1. hydroxylated (0001) slab of wurtzite ZnO (bridging OH: 5.6 nm⁻²), surface Zn atom (bonded to H and 3 O; 1.2 Å below the adsorbate-free surface's top heavy atom) beside reacted trisilylamine (split into H8NSi3 (on O and Zn) and H (on Zn)), 0.92 nm⁻² coverage: r²SCAN ΔSCF on r²SCAN+rVV10 geometries (remark: its lab check passed, but had no case like this; the slab has an unscreened polarization field; other products may be lower) final-state contribution to the Zn 2p3/2 core-level shift relative to the substrate peak -0.23 eV